Calculated properties

yttrium aluminum silicide (YAlSi) (P31m, no. 157), neutral Y vacancy (V_Y), 54-atom simulation cell, with respect to the elemental phases / DFT-HSE06 (remark: doubtful: it includes the strain energy of another functional's geometry) / formation energy: 3.01 eV
Pb5SnS2Te4 (Pm), neutral Pb-on-Te antisite (site 3 of 4), 24-atom cell / DFT-PBEsol (remark: doubtful: the moment doesn't fit the electron count, so bands are partly filled on this k-mesh) / computed energy of the lowest unoccupied state relative to the highest occupied state: 0.000 eV
Ni-Sn compound Ni5Sn3 (Cmmm, no. 65) / GAM / density of states within about 0.4 eV of the Fermi energy: 0.550 states/eV per atom
Ti-Ag-Al compound Ti4AgAl5 (P4/mmm, no. 123), neutral Al vacancy (V_Al) (site 1 of 3), 40-atom simulation cell, with respect to the elemental phases / DFT-PBEsol / formation energy: 2.77 eV
GeSiC (Cm, no. 8), neutral Si vacancy (V_Si) (next to 2 C), 36-atom supercell / DFT-r2SCAN / density of states within about 0.4 eV of the Fermi energy: 0.176 states/eV per atom
cesium lithium zirconium fluoride (CsLiZrF6) (P312, no. 149), (11-20) face, 8.2 Å thick film / DFT-HSE06 / computed minimum direct energy gap: 6.478 eV
Tl2PtCl5Br (I4mm) / MACE-MPA-0 (machine-learned potential) / Voigt–Reuss–Hill shear modulus: 5.26 GPa / polycrystalline Young's modulus (Hill): 13.05 GPa / single-crystal elastic constant C11: 18.67 GPa / single-crystal elastic constant C12: 2.80 GPa / single-crystal elastic constant C13: 5.35 GPa / single-crystal elastic constant C33: 12.00 GPa
Zr-Fe-Ni compound ZrFeNi4 (F-43m, no. 216) / DFT-PBEsol / density of states within about 0.4 eV of the Fermi energy: 1.133 states/eV per atom / electron spin polarization in an energy window around EF: -57.82 % / maximum local spin moment: 2.828 μB
Mn-Cu-Zn compound MnCuZn6 (P4/mmm, no. 123), neutral Mn-on-Cu antisite defect (Mn_Cu), 32-atom supercell / DFT-r2SCAN / average outward displacement of the defect's nearest neighbors: 0.026 Å / greatest distance moved by any host atom: 0.067 Å
Cu6As2PS7 (Pm), far pair / WC (remark: doubtful: it includes the strain energy of another functional's geometry) / pair interaction energy (negative = attractive): -0.058 eV
CaPtGa (P-6m2), (11-20) surface, 4.3 Å film / r²SCAN+SOC / work function Φ: 3.23 eV
Al2S2Se (I4_1md, no. 109), neutral Al vacancy (V_Al), 40-atom supercell / DFT-PBEsol / cell spin magnetic moment: 1 μB / maximum local spin moment: 0.284 μB
Ti3C2O (C2/m, no. 12) / DFT-HSE06 / density of states within about 0.4 eV of the Fermi energy: 0.259 states/eV per atom
In2Ge2O7 (Fd-3m), P substituting for O (2-fold site), 1 in 28 / DFT-r2SCAN / computed widest band gap in the vicinity of the Fermi level: 0.265 eV [lab value: undoped In2Ge2O7 (C2/m): band gap = 4.43 eV]
Sr-Ir-Ag-Sn compound Sr2Ir3AgSn4 (P-4m2, no. 115), neutral Ir-on-Sn antisite defect (Ir_Sn) (site 2 of 3), 30-atom simulation cell, with respect to the elemental phases / PET-OMAD-S (machine-learned potential) / formation energy: 1.41 eV
Ag6SiSO8 (I41/amd), Se substituting for Ag (5-fold site), 1 in 12 / SevenNet-0+D3(BJ) (machine-learned potential) / energy of substitution: -0.26 eV